First-principles data

With r2SCAN+rVV10 shifted to the HSE06 gap, we obtain for triclinic CuZnCl4 (space group P-1) a long-wavelength refractive index of 1.91, an ε_inf of 3.66, an index of refraction at 589 nm of 1.98, a zero-frequency electronic birefringence Δn(0) of 0.252, an optical anisotropy Δn (589 nm) of 0.325 and an Abbe number of 15.

Calculations on orthorhombic Ta4W3Ir (space group Pmmm) with r²SCAN yield an unscreened plasma frequency of 5.14 eV, a Fermi-surface rms average of vF of 5.63 ×10⁵ m/s, a product of resistivity and mean free path of 11.5 ×10⁻¹⁶ Ω m², a plasma frequency along the direction where it is lowest of 4.84 eV, a highest plasma frequency ωp in any direction of 5.48 eV and an electrical resistivity times electron mean free path (ρ·λ) for transport along the best axis of 9.90 ×10⁻¹⁶ Ω m².

With r²SCAN, we obtain for monoclinic SrAl2TiO6 (space group C2/c) a calculated direct gap Eg^dir of 4.53 eV.

Calculations on orthorhombic RbLuZnTe2S (space group Cmcm) with r2SCAN+rVV10 yield an a-axis hole mass mh,a of 0.16 m0, a hole effective mass along b of 1.4 m0 and a hole effective mass along c of 19 m0.

With r²SCAN, we obtain for Sc4AsPSe2 (space group P2/m) a Sc 3d PDOS at EF (states/eV/Sc atom) of 0.72, an As 4s PDOS at EF (states/eV/As atom) of 0.003, an As 4p PDOS at EF (states/eV/As atom) of 0.066, a P 3p PDOS at EF (states/eV/P atom) of 0.053 and a Se 4p PDOS at EF (states/eV/Se atom) of 0.073.

With r²SCAN, we obtain for monoclinic V3Sb4 (space group C2/m) an unscreened plasma frequency of 1.34 eV, a Fermi-surface rms average of vF of 2.65 ×10⁵ m/s, a product of resistivity and mean free path of 78.7 ×10⁻¹⁶ Ω m², a plasma frequency along the direction where it is lowest of 0.89 eV, a highest plasma frequency ωp in any direction of 1.79 eV and an electrical resistivity times electron mean free path (ρ·λ) for transport along the best axis of 47.3 ×10⁻¹⁶ Ω m².

Calculations on triclinic C16H14N2O10 (space group P-1) with HSE06 yield a calculated direct gap Eg^dir of 3.33 eV and a calculated Eg^SOC of 3.31 eV.

With r²SCAN, we obtain for Pt3AuB (space group C2/m) a mean Pt Bader volume of 16.6 Å^3, a mean Au Bader volume of 17.7 Å^3 and a mean B Bader volume of 5.7 Å^3.

Calculations on hexagonal Bi3(TeO6)(BO3) (space group P63) with r²SCAN yield a magnitude of e²qQ/h at the B site of 3.02 MHz, a highest pure quadrupole resonance frequency of boron of 1.51 MHz, a principal EFG component Vzz at the Te site of 2.24 ×10²¹ V/m² and an EFG asymmetry parameter η at the Te site of 0.00.

Calculations on orthorhombic Co2SbAs (space group Pmma) with r²SCAN yield a net magnetic moment μ of 0.0 μB/atom.

With r²SCAN, we obtain for NiAs-type magnesium selenide (space group P63/mmc) an energy separation ΔE to the next valence band of 0.00 eV.

Calculations on La2Pd2Pb (space group P4/mbm) with r²SCAN yield a minimum Pd–Pd interatomic distance of 2.80 Å, a La–Pd nearest-neighbor distance of 2.98 Å and a Pd–Pb nearest-neighbor distance of 3.18 Å.